Calculated properties

We ran ωB97M-V/SMD//B3LYP-D4 on the aqueous cleavage of the Zr-O bond of Zr(OH)3-OZr(OH)3 (a cluster model of ZrO2) by F⁻ (6 further explicit waters, etchant at 1 mol/L, a path on which the metal first binds the new group) (remark: this method missed its lab check; includes the metal's uptake of water; the metal may hold too few waters; forms with a further bridge, which can be much lower, were left out) and found that its electronic energy ΔE of the prereaction complex referenced to the free reactants is -172.6 kJ mol⁻¹, its electronic energy ΔE of the first TS (formation of the zirconium-fluorine bond) with the isolated reactants as zero is -143.0 kJ mol⁻¹, its reaction intermediate electronic energy (bond not yet cleaved, incoming non-water group coordinated to the metal, zero at infinitely separated reactants) is -198.9 kJ mol⁻¹, its electronic energy of TS2 (Zr-O bond cleavage) relative to the separated reactants is -149.4 kJ mol⁻¹ and its relative electronic energy of the product complex (separated reactants set to zero) is -168.8 kJ mol⁻¹.
We ran r2SCAN on P42/nmc-phase ZrO₂ whose cation sites are 12.5% Al and whose O sites are 3.12% vacant, the vacancies compensating the dopant (on a (111) polar-phase template at +2% epitaxial strain, in its own energetically favored orientation, one Zr₂₈Al₄O₆₂ quasirandom configuration) (remark: not checked against measurements; the tetragonal cell is distorted, and is tetragonal only on average) and found that its calculated bandgap (counting any defect levels) is 4.3 eV.
We ran r2SCAN on interstitial hydrogen in dicopper oxide in Pn3̄m (net magnetization 0 μB (q = +1), 1 μB (q = 0), metastable geometry for q = +1) (remark: this method missed its lab check) and found that its donor level (+/0) above Ev is 0.07 eV and its donor level (+/0) below Ec is 0.72 eV.
When the band of the C-C stretch of CH bonded to two C (mixed with the bend of CH bonded to two C; the 3rd highest in wavenumber of 4 such; one mode per cell) at the reacting site after the step O-H* + SiPh(OMe)3 → O-SiPh(OMe)2* + MeOH on amorphous SiO2 with 4.1 OH per nm² (1.5 nm² cell) is calculated with rev-vdW-DF2 (remark: not checked against measurements; one small patch, and a learned potential made the glass; the product may have lower forms), the per-cell infrared absorption intensity for light polarized normal to the surface is 0.0 km/mol.
We ran DD-PBE0 on HSE06 geometries on palladium incorporated on the silicon sublattice in beta-trisilicon tetranitride (charge -3, spin 1/2, about C1 symmetry, nucleus: N with 3 Si at 1.72 to 1.77 Å, 4.73 Å from the atom with the most spin) and found that its isotropic part of the nitrogen-14 hyperfine tensor is 3.96 MHz, its ¹⁴N anisotropic hyperfine constant b (A∥ = a + 2b) is 0.53 MHz, its ¹⁴N NQCC is -2.36 MHz and its Voronoi atomic spin population ρ is 0.011 electrons.
When a Ga atom (bonded to 4 O at 1.80 to 1.89 Å) in a-InGaZnO (In:Ga:Zn = 1:4:1) (pristine structure from quench run 5) is calculated with HSE06 on r²SCAN geometries (remark: such values missed their lab check; a learned potential made the glass; the sign means little, as η is near 1), the ⁷¹Ga quadrupolar coupling constant C_Q is 20.2 MHz.
When the O atom (of those within 4 Å) whose 1s level changes most at an O vacancy (charge +2) in amorphous Ga-Zn oxide (Ga:Zn = 1:5) is calculated with r2SCAN (remark: such values missed their lab check; a learned potential made the glass; some sites include a lasting rearrangement of the glass), the mean ¹⁷O abs(C_Q), 3 sites bonded to 3 Zn is 3.49 MHz and the mean ¹⁷O abs(C_Q), 7 sites bonded to 4 Zn is 2.08 MHz.
We ran HSE06 on interstitial H near the interface of SiO2 on the polar faces of 4H-SiC (model 3) (4.9 Å into the 4H-SiC from interface 1, the Si face, (0001), of 4H-SiC against SiO2, bonded to 1 C + 1 Si at charge +1, bonded to 3 Si at charge -1) (remark: one site in one model; this method missed its lab check; includes rebonding) and found that its configuration coordinate displacement ΔQ for the +1/-1 transition is 2.8 amu^½ Å.
When a short-circuited metal-insulator-metal stack of hexagonal wurtzite GaN(0001) with RuO₂-terminated SrRuO₃(001) on both sides (8 cation monolayers thick, cubic perovskite SrRuO₃ strained to fit the film, single domain) is calculated with r²SCAN+rVV10 (remark: not checked against measurements; an electrode reconstructed; an interface reacted), the polarisation perpendicular to the film for its central atomic structure at E = 0, relative to the h-BN-like layered phase is 130.6 μC/cm2, the D (mid-film) is 127.0 μC/cm2 and the mid-film ε⊥ (vs. bulk clamped to the film's in-plane lattice) is -0.2 %.
When the sulfur–hydrogen complex (S(As)–Hᵢ) in CuAu-I ordered InGaAs₂ (ordered alloy, ground-state structure in each charge state) is calculated with DD-r²SCAN (remark: the pair may not be bound; not checked against measurements), the transition level (2+/0) above Ev is 0.23 eV, the pressure coefficient of ε(+2/0) − EV is -31 meV/GPa and the pressure derivative of the (+2/0) level depth below the conduction-band minimum is 130 meV/GPa.
When N₂H₄(ad) → 2 NH₂(ad) on Mo(321) (NH precoverage: 12.6 nm⁻²) (1.11 nm² surface supercell) is calculated with RPBE//rev-vdW-DF2 (remark: the barrier may be too high, as the path starts above the reactants' lowest state), the barrier height from the adsorbed reactant to the transition state is 0.58 eV, the reverse activation barrier from the separately adsorbed products is 4.42 eV and the coverage-induced shift of the transition-state energy from its clean-surface value, both relative to the gas phase is 1.34 eV.
When Ge on La's site next to Si on La's site in hexagonal La2O3 in P-3m1 (charge +1, spin 1/2, about C1 symmetry, nucleus: O with 1 Ge at 1.80 Å and 3 La at 2.51 to 2.72 Å, 1.8 Å from the atom with the most spin, mean of 2 alike) is calculated with HSE06 (remark: this charge is never the stable one), the ¹⁷O isotropic hyperfine coupling constant is -40.2 MHz, the ¹⁷O anisotropic hfi parameter (A∥ − a)/2 is -16.8 MHz, the ¹⁷O quadrupolar coupling constant CQ is -5.19 MHz, the η_EFG is 0.18, the Voronoi atomic spin population ρ is 0.097 electrons and the s contribution to the site's PAW-sphere spin magnetisation is 0.005 electrons.
When the gas-phase oxidative addition Ru(Me-amd)2(CO) + SiH2Cl2 → RuH(Me-amd)2(SiHCl2)(CO) (Me-amd: N,N'-dimethylacetamidinate) is calculated with ωB97X-D3(BJ) (remark: the bond is only partly broken in the product), the 298 K reaction entropy at 1 bar is -202.9 J/(mol K) and the change in zero-point energy on reaction is 12.2 kJ mol⁻¹.
We ran r2SCAN on HfO₂ (polar orthorhombic, No. 29) doped with Sr and Ta on 6.25% and 12.5% of the cation sites respectively (zero stress, single Hf₂₆Ta₄Sr₂O₆₄ SQS, single domain, axis 1 ∥ long axis, axis 3 ∥ P (fluorite reference)) (remark: not checked against measurements) and found that its piezoelectric tensor element e33 is -1.20 C m⁻², its piezoelectric tensor element e31 is -2.58 C m⁻², its piezoelectric tensor element e32 is -1.73 C m⁻², its piezoelectric tensor element e15 is -0.29 C m⁻² and its piezoelectric tensor element e24 is 0.77 C m⁻².
We ran harmonic transition-state theory on r²SCAN+rVV10//rev-vdW-DF2 on the reaction Ru(acac)2(CO)2* → Ru(acac)2(CO)* + CO* on Ru(10-15) precovered with 5.9 NH per nm² (1.69 nm² cell, acac: acetylacetonate) (remark: the same calculation in rev-vdW-DF2 missed its lab check on clean surfaces' barriers; the layer rearranges into a higher form than its reference, and a lower one may exist; the search may have missed a lower arrangement of the layer; the barrier may be far too high, as the top wasn't joined to the reactant; no saddle, as the path falls straight to the products; may be too fast, as any rise to the separated fragments isn't counted) and found that its log10(k1/s⁻¹), forward step, T = 200 °C is 8.6, its log10(k1/s⁻¹), forward step, T = 300 °C is 9.1, its log10(k1/s⁻¹), forward step, T = 400 °C is 9.4 and its common logarithm of the reaction probability per surface collision from the gas phase at 300 °C, layer blocking not included is 0.0.
We ran RPBE on Si_1 on clean TaC(100) (remark: the same calculation in r2SCAN+rVV10 missed its lab check on barriers) and found that its Ea for hopping along the fast-diffusion direction is 0.576 eV.